With r²SCAN on r²SCAN+rVV10 geometries, we obtain for Na-for-Zn substitution at the (21-30) 180° domain wall of wurtzite-structure ZnO (IDB* with kinks 2.5 u.c. apart, migration step = shift of the existing kinks, q = -1, A_wall = 89 Å² per defect) (remark: not checked against measurements; uncorrected for its images' field, which can attract the wall) an easier-direction activation barrier for a domain-wall step across the defect of 0.398 eV, an activation energy for the domain wall to step through the defect (harder direction) of 0.402 eV, an Ea for domain-wall motion past the defect (overall, easy direction) of 0.612 eV and an Ea for domain-wall motion past the defect (overall, hard direction) of 0.657 eV.